| Formula | Space group | Method | Result |
|---|---|---|---|
| Sc6Zn3Ga | P21/m, #11 | r2SCAN | mean Bader charge (Sc) 1.29 e; mean Bader charge (Zn) -1.82 e; mean Bader charge (Ga) -2.29 e |
| CsTl3Br4 | Cmmm, #65 | r2SCAN+rVV10 | mean Bader charge (Cs) 0.82 e; mean Bader charge (Tl) 0.68 e; mean Bader charge (Br) -0.71 e |